Q: What does DFT-r2SCAN give for rhombohedral CsPbF3?
A: The εs is 14.

Task: estimate the PBE, from the optical spectrum result for Ca2Pd2Cd in Immm (wavelength: 633, thickness: 10).
Answer: conduction-electron plasma energy 5.04 eV

Q: What does DFT-r2SCAN give for Li2Hg2In in P4/mbm?
A: The volume per atom is 20 Å³ per atom.

Q: What does DFT-r2SCAN give for rubidium tungsten rhenium oxide (Rb4WRe2O12) in I-42d?
A: The electronic contribution to the dielectric constant is 2.35, the frequency of the lowest Γ-point optical mode is -10 cm-1 and the highest zone-centre vibrational frequency including the LO shift is 1006 cm-1.

Q: What does r²SCAN+rVV10 give for the Nb-Pd-Au compound Nb6PdAu in Pm-3?
A: The flat-surface solar absorptance is 31 %, the plasmonic FOM (−Re ε/Im ε) at 633 nm is 0.19, the 633 nm reflectivity is 65 %, the visible light transmission (VLT) at 10 nm film thickness is 12 %, the polarization-dependent reflectance difference (633 nm) is 0 points and the average interband ε2 from 800 to 2500 nm is 74.6.

Task: estimate the time-dependent r²SCAN result for ZrRu3B in Pm-3m.
Answer: energy of the dominant peak in the electron energy-loss spectrum from time-dependent DFT 23.5 eV

In experiments on CaAl2O4 (P21/c), the refractive index is 1.643 (at 589 nm) and the size of the birefringence is 0.02 (single crystal, at 589 nm).
Q: What does r²SCAN, of the electrons alone, at long wavelengths give for calcium aluminum oxide (CaAl2O4) in P21?
A: The refr. index is 1.665 and the Δn is 0.014.

Task: estimate the DFT-r2SCAN result for ScAl2N3 in Cmc21.
Answer: electronic contribution to the dielectric constant 5.02, wavenumber of the softest optical phonon 217 cm-1, highest zone-centre vibrational frequency including the LO shift 867 cm-1, highest principal index of refraction 2.28 and maximum principal value of the scandium Born effective charge tensor 3.41 e

Task: estimate the Boltzmann equation in PET-MAD, on a structure that the potential relaxed and DFT didn't result for the Rb-K-Pt-Bi compound RbKPtBi2 in Cmcm (temperature: 300).
Answer: wave-like tunneling fraction of κL at 300 K from the Boltzmann transport equation with a machine learning potential 18 %, τ_4ph⁻¹/τ_tot⁻¹ for heat-carrying phonons at T = 300 K (machine-learned potential, Boltzmann equation) 24 % and Λ50 at 300 K (phonon BTE, MLIP) 14.6 nm

Task: estimate the HSE06+D3 result for SrCaS4 in I422.
Answer: volume per atom 21 Å³ per atom

Q: What does DFT-PBEsol give for the Mg-Pd-In compound MgPd4In3 in Im-3m?
A: The magnetization M is 0.0 μB/atom.

In the lab, AgAsS2 (phase not stated) shows a band gap of 2.08 eV (295 K, indirect, polarization perpendicular to crystal axis, indirect absorption edge).
Task: estimate the r²SCAN+rVV10 result for AgAsS2 in Cc.
Answer: calculated energy gap 0.5 eV